Computed values

- α-cristobalite SiO2(101), 4.9 Si-H nm⁻², surface Si atom (bonded to H and 2 O, and to O of the adsorbate; 0.4 Å above the adsorbate-free surface's top heavy atom) beside adsorbed atomic O, surface concentration Γ = 0.61 nm⁻²: r²SCAN ΔSCF on r²SCAN+rVV10 geometries (remark: its lab check passed, but had no case like this; at best metastable, as a reacted form is lower; a bond of the surface opens) BE(Si 2p3/2) relative to E_vac of the surface prior to adsorption (single-line experimental calibration) 108.06 eV, Si 2p3/2 binding energy shift relative to the substrate peak -0.31 eV, initial-state contribution to the Si 2p3/2 core-level shift relative to the substrate peak -0.31 eV, ΔBE_final(Si 2p3/2) vs. substrate peak 0.00 eV